Computed values

F at the Al Σ3 (112)[1-10] symmetric tilt GB (fcc), most stable interstitial site, one solute atom per 0.78 nm² by r2SCAN (remark: this method missed its lab check) => energy change on moving the solute from a substitutional site in bulk Al to the segregation site -0.50 eV